Computed values

formula, system, method, remark, "Hf 4f7/2 binding energy (referenced to the vacuum level of the adsorbate-free surface, calibrated to one measured line) [eV]"
hydroxylated monoclinic HfO2 (001) facet with 7.6 μ-OH groups per nm², "surface Hf atom (bonded to 6 O, and to F of the adsorbate; 1.1 Å below the adsorbate-free surface's top heavy atom) beside reacted ClF3 (split into ClF2 (on Hf and O) and F (on Hf)), surface coverage 0.95 nm⁻²", PBEsol ΔSCF on r2SCAN+rVV10 geometries, "its lab check passed, but had no case like this; its calibration, in a metal, may not carry over; other products may be lower; less sure for a transition metal in a compound", 21.63